With r²SCAN+rVV10, we obtain for the reaction [C4H9S]* + Hf(NMe2)4 → NMe2* + [C4H9S]Hf(NMe2)3 (Hf(NMe2)4 = tetrakis(dimethylamido)hafnium) at a full inhibitor layer of butanethiol (bound by BuSH → C4H9S* + ½ H2; 5.3 per nm²) on W(110) with a (2×1) overlayer of 0.5 ML O in threefold hollow sites (1.70 nm² supercell) (remark: not checked against measurements; an inhibitor lifts off the surface, over an unknown barrier; from a constrained structure, not a true saddle) an energy of the transition state with respect to the separated reactants of 5.49 eV and an Ea from the adsorbed state of 6.13 eV.
Calculations on the reaction [C2H3O2]* + Hf(NO3)4 → NO3* + [C2H3O2]Hf(NO3)3* at a full inhibitor layer of acetic acid (bound by AcOH + OH* → C2H3O2* + H2O; 6.7 per nm²), less one molecule per cell, on amorphous HfO2 with 6.7×10¹⁴ OH/cm² (1.19 nm² supercell) with rev-vdW-DF2//r²SCAN+rVV10 (remark: not checked against measurements; from a constrained structure, not a true saddle; one patch of a glass that a learned potential made) yield an energy of the transition state with respect to the separated reactants of 0.48 eV and an Ea from the adsorbed state of 1.84 eV.
Calculations on the reaction [C3H2N2]H* + HfCl4 → [C3H2N2]HfCl3* + HCl at a full inhibitor layer of imidazole (bound by imidazole → C3H3N2* + ½ H2; 6.1 per nm²) on bare Cu(111) slab (1.48 nm² supercell) with optB88-vdW//r²SCAN+rVV10 (remark: not checked against measurements) yield an energy of the transition state with respect to the separated reactants of 1.67 eV, an Ea from the adsorbed state of 2.24 eV and a reaction energy from the separated reactants to the separated products of 1.63 eV.
Calculations on the reaction Hf(MeCp)2Me2 → C14H19Hf* + H* (by C-H scission; Hf(MeCp)2Me2 = dimethylbis(methylcyclopentadienyl)hafnium) on bare Ru(0001) (1.57 nm² cell) with optB88-vdW//r²SCAN+rVV10 (remark: r2SCAN+rVV10 missed its lab check on barriers; a higher saddle may lie on the way; a lower path may exist) yield an energy of the transition state with respect to the separated reactants of -1.67 eV.
Calculations on the reaction O-H* + RuCpEt(CO)2 → O-RuEt(CO)2* + CpH (RuCpEt(CO)2 = dicarbonyl(cyclopentadienyl)(ethyl)ruthenium) at a full inhibitor layer of acetic acid (bound by AcOH + OH* → C2H3O2* + H2O; 3.4 per nm²), less one molecule per cell, on amorphous SiO2 with 4.1×10¹⁴ OH/cm² (1.45 nm² supercell) with rev-vdW-DF2//r²SCAN+rVV10 (remark: not checked against measurements; one patch of a glass that a learned potential made; the slab has a lower form) yield an energy of the transition state with respect to the separated reactants of 0.88 eV, an Ea from the adsorbed state of 1.49 eV, an increase in TS energy caused by the inhibitor, relative to the uninhibited surface, each at its best site of 0.45 eV, a reaction energy from the separated reactants to the adsorbed products of 0.28 eV and a reaction energy from the separated reactants to the separated products of 1.05 eV.
With rev-vdW-DF2//r²SCAN+rVV10, we obtain for the reaction [C4H9S]* + RuCpEt(CO)2 → [C4H9S]Ru(C5H5)Et(CO)* + CO (RuCpEt(CO)2 = dicarbonyl(cyclopentadienyl)(ethyl)ruthenium) at a full inhibitor layer of butanethiol (bound by BuSH → C4H9S* + ½ H2; 5.6 per nm²), less one molecule per cell, on clean TiN(100) surface (1.78 nm² supercell) (remark: not checked against measurements; a higher saddle may lie on the way; from a constrained structure, not a true saddle; the reference layer relaxed to a lower form) an energy of the transition state with respect to the separated reactants of 3.08 eV.